Calculations on a free-standing 0.44 nm diameter [110] nanowire of Os2Al3 (I4/mmm) (5 atoms per repeat, as Al3Os2) with r²SCAN (remark: not checked against measurements; partly reconstructed from the ideal cut; magnetic here, unlike the bulk, perhaps spuriously) yield an energy ΔE above the bulk crystalline phase (T = 0 K) of 2.016 eV/atom and an effective surface energy γ_eff at 0 K (excess energy per nominal area) of 2.63 J m-2. With PBEsol on rescaled r²SCAN geometries, we obtain for a free-standing (111) slab, 3.02 nm thick, of AlSc (Pm-3m) (31-layer slab, Al-terminated on both sides) (remark: not checked against measurements) a formation energy per atom relative to the bulk compound at 0 K (chemical potential of excess atoms taken from aluminum metal) of 0.128 eV/atom and a surface energy per nominal area at 0 K (excess atoms referenced to Al metal) of 1.64 J m-2.